Computed values

According to r2SCAN+rVV10, AlGeTe3 [P-31m, no. 162] has a distance to the next valence band of 0.00 eV.
According to r2SCAN+U, Cs2Cu3CoF10 [P-1, no. 2] has a quadrupole coupling size (Co) of 96.1 MHz and a highest NQR line (Co) of 20.5 MHz.